DFT results

amorphous InZnO_x (In/Zn = 1/5), O atom (of a hydroxyl; neighbours Zn at 2.04 Å (which has 4 O), Zn at 2.06 Å (4 O), In at 2.47 Å (6 O); H at 0.989 Å; 0.99 Å from the defect) at interstitial H (charge +1; as a hydroxyl; nearest metals Zn at 2.4 Å, Zn at 2.4 Å, Zn at 2.5 Å, In at 2.7 Å and Zn at 2.7 Å) | DFT (r2SCAN) (remark: not checked against measurements; a learned potential made the glass; without the cell's charged background, about 0.2 eV higher per unit of positive charge; with the core hole its sign may differ) | initial-state O 1s binding-energy shift (relative to its element's mean in the defect-free film): 0.54 eV | initial-state O 1s binding-energy shift (relative to the same atom without the defect): 1.18 eV
amorphous HfO<sub>2</sub> on single-layer WS<sub>2</sub>, Hf atom (bonded to 7 O at 2.01 to 2.39 Å; 2.9 Å from the defect's centre; 2.5 Å into the amorphous HfO2 from the interface) at interstitial H (charge +1; 0.5 Å into the amorphous HfO2 from the interface) in a stack | r2SCAN ΔSCF on HSE06+D3(BJ) geometries (remark: atoms' shifts narrowly missed their lab check; one small model of the interface; the frozen core made Hf's shifts 21% too large in test molecules) | core-level Hf 4f binding-energy shift (relative to the mean line inside the amorphous HfO2 without the defect): 0.44 eV
clean (-111)-oriented monoclinic HfO<sub>2</sub> surface, C atom (in C11H10Co2O5; bonded to O and Co; one of 4 alike) of the adsorbed product of the step CCTBA → CO* + C11H10Co2O5* (CCTBA dissociates at its Co-C bond), adsorption density 0.76 nm⁻² | r2SCAN ΔSCF on r2SCAN+rVV10 geometries (remark: not checked against measurements; the product may have lower forms) | initial-state part of the C 1s shift (relative to C bonded to O and Co in gaseous CCTBA, a mean over 6 such atoms): 0.38 eV
amorphous InZnO_x (In/Zn = 5/1), In atom (bonded to 5 O; 3.80 Å from the defect) at interstitial H (charge -1; as H on metal; nearest metals Zn at 1.8 Å, In at 2.0 Å, In at 3.3 Å, In at 3.3 Å and In at 3.4 Å) | LAK on r2SCAN geometries (remark: such values missed their lab check, which had only other elements; a learned potential made the glass; usually not the lowest form at this charge) | quadrupole coupling C_Q of ¹¹⁵In: -166 MHz